Computed values

Q: What does DFT (r2SCAN) give for an O vacancy in amorphous InGaZnO4 of low density (5.53 g/cm³) (168-atom sample no. 4) (remark: a learned potential made the glass; not checked against measurements)?
A: The mean energy over all O sites, relative to the most stable form found (charge +2, each only locally relaxed) is 1.45 eV and the standard deviation of the energy over all O sites (charge +2, each only locally relaxed) is 0.72 eV.